Calculations on Ca$_2$C$_3$ (calcium carbide) (C2/m) with the learned potential PET-MAD, at its own relaxed structure and not DFT's yield a volume in a learned potential, at its own relaxed structure of 14.60 Å³ per atom, a formation energy in a learned potential, at its own relaxed structures of -0.277 eV per atom and an energy above rivals in a learned potential, at its own relaxed structures of -137 meV per atom.
With the learned potential PET-MAD, at its own relaxed structure and not DFT's, we obtain for HfTe (hafnium telluride) (R$\bar{3}$m) a volume in a learned potential, at its own relaxed structure of 28.75 Å³ per atom, a formation energy in a learned potential, at its own relaxed structures of -0.487 eV per atom and an energy above rivals in a learned potential, at its own relaxed structures of 366 meV per atom.